First-principles data

Compound	Space group	System	Method	Sc magnetic moment [μ_B]	Relaxation volume [Å³]	Shortest scandium-hafnium distance [Å]
hexagonal Hf	P63/mmc, hexagonal	Sc at a substitutional site	r2SCAN	0	1.0	3.14